At the BEEF-vdW level, LuScPd in #141 shows an average volume per atom of 21.9 Å³/atom.

According to r2SCAN+rVV10, Ga₈BiAs₇ in #216 has an average volume per atom of 23.5 Å³/atom.

According to r²SCAN, the (0001) surface of Pt4Cu3 in P63/mmc has a surface formation energy of 1.06 J m⁻².

According to r²SCAN, Sc3WRe5 in P63/mcm has a bulk elastic modulus of 231 GPa.

According to r²SCAN, Hf(CO₃)₂ in #14 has an average volume per atom of 12.8 Å³/atom.

According to r²SCAN, Ba2Zn(BO3)2 in C2/m has a bulk elastic modulus of 68 GPa.

In experiments on MgH2 (TiO2 type, P42/mnm), the formation enthalpy is -17.79 kcal/mol. According to r²SCAN, MgH₂ in #164 has a ΔE_f of -0.19 eV/atom.

At the RPBE level, a (101)-oriented NbPt₂ surface in #71 shows an adsorption energy of atomic hydrogen at the GGA-RPBE level of -0.27 eV.